Calculated properties

1. NiFeO(PO4) [Pnma, No. 62]: HSE06 average altermagnetic splitting ⟨ΔE⟩ from HSE06 0.0264 eV
2. double perovskite NaLa2OsO6: HSE06 average altermagnetic splitting ⟨ΔE⟩ from HSE06 0.0141 eV
3. MgNi2F6 [P-31m, No. 162]: a test of r²SCAN+U's magnetic order (no splitting calculated) (remark: not an altermagnet) average altermagnetic splitting ⟨ΔE⟩ from HSE06 0.000 eV
4. Mn2Sn3O8 [C2/m, No. 12]: a test of r²SCAN's magnetic order (no splitting calculated) (remark: not an altermagnet) average altermagnetic splitting ⟨ΔE⟩ from HSE06 0.000 eV
5. Cr8O21 [P-1, No. 2]: a test of r²SCAN+U's magnetic order (no splitting calculated) (remark: not an altermagnet) average altermagnetic splitting ⟨ΔE⟩ from HSE06 0.000 eV
6. pseudobrookite-type ferrous dititanate: a test of r²SCAN+U's magnetic order (no splitting calculated) (remark: not an altermagnet) average altermagnetic splitting ⟨ΔE⟩ from HSE06 0.000 eV
7. Mn2FeSbO6 [Pc, No. 7]: a test of r²SCAN's magnetic order (no splitting calculated) (remark: not an altermagnet) average altermagnetic splitting ⟨ΔE⟩ from HSE06 0.000 eV
8. pyrochlore gadolinium zirconate: HSE06 average altermagnetic splitting ⟨ΔE⟩ from HSE06 0.0203 eV
9. MgVF5 [C2/c]: a study of an altermagnet's splitting in HSE06 (with r²SCAN+U's k-mesh correction) (remark: from a coarse k-mesh) average altermagnetic splitting ⟨ΔE⟩ from HSE06 0.008 eV
10. Pb4BiFeTi4O15 [Cmm2]: a test of r²SCAN+U's magnetic order (no splitting calculated) (remark: not an altermagnet) average altermagnetic splitting ⟨ΔE⟩ from HSE06 0.000 eV
11. HfVF6 [Fm-3m]: a test of r²SCAN+U's magnetic order (no splitting calculated) (remark: not an altermagnet) average altermagnetic splitting ⟨ΔE⟩ from HSE06 0.000 eV
12. β'-Mo9O26: a test of r²SCAN+U's magnetic order (no splitting calculated) (remark: not an altermagnet) average altermagnetic splitting ⟨ΔE⟩ from HSE06 0.000 eV
13. Mn3V2Si3O12 garnet: a test of r²SCAN+U's magnetic order (no splitting calculated) (remark: not an altermagnet) average altermagnetic splitting ⟨ΔE⟩ from HSE06 0.000 eV
14. Magnéli phase V5O9 [P-1]: a test of r²SCAN+U's magnetic order (no splitting calculated) (remark: not an altermagnet) average altermagnetic splitting ⟨ΔE⟩ from HSE06 0.000 eV
15. α-Sr2VO4: a test of r²SCAN+U's magnetic order (no splitting calculated) (remark: not an altermagnet) average altermagnetic splitting ⟨ΔE⟩ from HSE06 0.000 eV
16. Na2Ni7O14 [P-1, No. 2]: a test of r²SCAN+U's magnetic order (no splitting calculated) (remark: not an altermagnet) average altermagnetic splitting ⟨ΔE⟩ from HSE06 0.000 eV
17. orthorhombic terbium orthochromite: HSE06 average altermagnetic splitting ⟨ΔE⟩ from HSE06 0.023 eV
18. Co(NO3)2·2H2O [P2_1/c, No. 14]: HSE06 average altermagnetic splitting ⟨ΔE⟩ from HSE06 0.010 eV
19. MnSn2O6 [P4_2/mnm, No. 136]: a test of r²SCAN's magnetic order (no splitting calculated) (remark: not an altermagnet) average altermagnetic splitting ⟨ΔE⟩ from HSE06 0.000 eV